Calculated properties

According to DFT (r2SCAN), Al interstitial at the Si-core 30° basal Shockley partial dislocation in SiC [P6_3mc] (4H polytype, Burgers vector 1/3⟨1-100⟩, line along ⟨11-20⟩, glide plane (0001), core structure: glide set, with its core atoms paired along the line, one defect per 12.3 Å of line) (remark: not checked against measurements) has a transition level above the bulk valence band (+3/+1, at the core) of 1.40 eV, a transition level above the bulk valence band (+1/0, at the core) of 1.65 eV, a transition level above the bulk valence band (0/-1, at the core) of 2.22 eV and a transition level above the bulk valence band (+3/+1, in the bulk) of 1.76 eV.

At the DFT (r2SCAN) level, Cd_Ga at a perfect a-type screw dislocation in the basal plane in GaN [P6_3mc] (Burgers vector 1/3⟨11-20⟩, line along ⟨11-20⟩, core structure: shuffle set, in the middle of a six-membered ring, one defect per 12.7 Å of line) (remark: not checked against measurements) shows a transition level above the bulk valence band (0/-1, at the core) of 0.64 eV and a transition level above the bulk valence band (0/-1, in the bulk) of 0.23 eV.

At the HSE06 on r²SCAN geometries level, substitutional Cu on the Ga site at the Ga core of a Lomer dislocation in GaAs [F-43m] (Burgers vector 1/2⟨110⟩, line along ⟨110⟩, glide plane (001), core structure: 5/7 ring, one defect per 16.0 Å of line) (remark: not checked against measurements; the crystal between the cell's cores is strongly sheared) shows a transition level above the bulk valence band (0/-1, in the bulk) of 0.12 eV and a transition level above the bulk valence band (-1/-2, in the bulk) of 0.49 eV.

According to DFT (r2SCAN), a vacant Sb site at the Al-core 30° Shockley partial dislocation in AlSb [F-43m] (Burgers vector 1/6⟨112⟩, line along ⟨110⟩, glide plane (111), core structure: glide set, with its core atoms paired along the line, one defect per 17.5 Å of line) (remark: not checked against measurements; includes the potential of a charged line, which depends on the cell) has a transition level above the bulk valence band (+1/-1, at the core) of 0.55 eV.

At the DFT (r2SCAN) level, substitutional Mn on the Si site at the interstitial-type Frank partial dislocation in Si [Fd-3m] (Burgers vector 1/3⟨111⟩, line along ⟨110⟩, fault plane (111), core structure: 5/7 ring, with every atom fourfold, one defect per 15.4 Å of line) (remark: not checked against measurements) shows a transition level above the bulk valence band (0/-1, at the core) of 0.35 eV, a transition level above the bulk valence band (+1/0, in the bulk) of 0.17 eV and a transition level above the bulk valence band (0/-1, in the bulk) of 0.51 eV.

At the DFT (r2SCAN) level, C substituting for As at the Al core of a 90° Shockley partial in AlAs [F-43m] (Burgers vector 1/6⟨112⟩, line along ⟨110⟩, glide plane (111), core structure: glide set, with the double-period reconstruction, one defect per 16.1 Å of line) (remark: not checked against measurements; includes the potential of a charged line, which depends on the cell) shows a transition level above the bulk valence band (+1/0, at the core) of 1.11 eV and a transition level above the bulk valence band (0/-1, at the core) of 1.25 eV.

According to DFT (r2SCAN), P on B's site at the P core of the 30° Shockley partial in BP [F-43m] (Burgers vector 1/6⟨112⟩, line along ⟨110⟩, glide plane (111), core structure: glide set, with its core atoms paired along the line, one defect per 12.8 Å of line) (remark: not checked against measurements) has a transition level above the bulk valence band (+1/0, at the core) of 0.47 eV, a transition level above the bulk valence band (+2/+1, in the bulk) of 0.80 eV and a transition level above the bulk valence band (+1/0, in the bulk) of 1.17 eV.